{"formula": "antipolar orthorhombic (Pbca) ZrO2 with Lu on 6.25% of the cation sites and compensating vacancies on 1.56% of the O sites", "case": "clamped to the polar phase's (111) plane at 0% biaxial strain, in its own lowest orientation, one quasi-random Zr30Lu2O63 cell", "xc": "LDA", "remark": "not checked against measurements", "computed bandgap (counting any defect levels) [eV]": 3.37}
{"formula": "single-layer H-MoTe₂ atop polar single-layer CuBiP₂S₆", "case": "√3×√3 on 1×1 cells, rotated by 30°, the polar layer strained to fit, the polar layer's dipole away from H-MoTe2, which lies on its side without the Cu", "xc": "HSE06 on r²SCAN+rVV10 geometries", "remark": "not checked against measurements", "computed bandgap [eV]": 1.41}
{"formula": "t-phase (P42/nmc) Hf₀.₅Zr₀.₅O₂ with Ca dopants on 3.12% of cation sites and both compensating (1.56%) and uncompensated (1.56%) vacancies on the O sublattice", "case": "cell and ions relaxed to zero stress, single Zr₁₆Hf₁₅CaO₆₂ SQS cell", "xc": "HSE06", "remark": "not checked against measurements", "computed bandgap (counting any defect levels) [eV]": 2.26}
{"formula": "polar orthorhombic (Pca21) HfO2 with Sc on 12.5% of the cation sites and compensating vacancies on 3.12% of the O sites", "case": "clamped to the polar phase's (111) plane at 0% biaxial strain, in its own lowest orientation, one quasi-random Hf28Sc4O62 cell", "xc": "r²SCAN+rVV10", "remark": "not checked against measurements", "computed bandgap (counting any defect levels) [eV]": 4.30}
{"formula": "centrosymmetric orthorhombic (Pbcn) HfO₂ with Sc dopants on 6.25% and Mo dopants on 3.12% of the metal sites", "case": "cell and ions relaxed to zero stress, single Hf₂₉Sc₂MoO₆₄ SQS cell", "xc": "HSE06 on r²SCAN+rVV10 geometries", "remark": "not checked against measurements", "computed bandgap (counting any defect levels) [eV]": 3.63}
{"formula": "centrosymmetric orthorhombic (Pbcn) HfO₂ with Sc dopants on 3.12% and V dopants on 3.12% of the metal sites", "case": "cell and ions relaxed to zero stress, single Hf₃₀ScVO₆₄ SQS cell", "xc": "PBEsol", "remark": "not checked against measurements", "computed bandgap (counting any defect levels) [eV]": 2.24}
{"formula": "Be and Zr co-doped wurtzite GaN (25% and 25% of cation sites, respectively)", "case": "cell and ions relaxed to zero stress, single Ga₂₄Be₁₂Zr₁₂N₄₈ SQS cell", "xc": "LDA", "remark": "the same calculation in HSE06 missed its lab check", "computed bandgap (counting any defect levels) [eV]": 1.97}
{"formula": "a 3-layer stack of α-In2Se3 (fourfold side down) in AbBcA CaAbC BcCaB stacking", "case": "sites lettered from the bottom, anions in capitals", "xc": "r²SCAN+rVV10", "remark": "not checked against measurements; rough, as the gap is nearly or fully closed; a negative gap means that bands overlap", "computed bandgap [eV]": -0.07}
{"formula": "polar orthorhombic HfO₂ (space group Pca2_1) with 12.5% of the cations replaced by La and 6.25% by Mo", "case": "cell and ions relaxed to zero stress, single Hf₂₆La₄Mo₂O₆₄ SQS cell", "xc": "HSE06", "remark": "not checked against measurements", "computed bandgap (counting any defect levels) [eV]": 3.33}
{"formula": "layered hexagonal GaN co-doped with 8.33 cat% Li and 16.7 cat% Zr, held flat", "case": "cell and ions relaxed to zero stress, single Ga₃₆Zr₈Li₄N₄₈ SQS cell", "xc": "HSE06 on r²SCAN+rVV10 geometries", "remark": "this method missed its lab check", "computed bandgap (counting any defect levels) [eV]": 2.06}
{"formula": "ZrO₂, tetragonal, S.G. P42/nmc, cation sites 6.25% Ge and 6.25% Ti", "case": "cell and ions relaxed to zero stress, single Zr₂₈Ge₂Ti₂O₆₄ SQS cell", "xc": "PBEsol", "remark": "not checked against measurements", "computed bandgap (counting any defect levels) [eV]": 3.00}
{"formula": "La/H co-substituted polar orthorhombic Hf₀.₅Zr₀.₅O₂, La at 6.25% of the cation sublattice and H at 3.12% of the anion sublattice", "case": "cell and ions relaxed to zero stress, single Hf₁₅Zr₁₅La₂O₆₂H₂ SQS cell", "xc": "HSE06 on r²SCAN+rVV10 geometries", "remark": "not checked against measurements", "computed bandgap (counting any defect levels) [eV]": 5.54}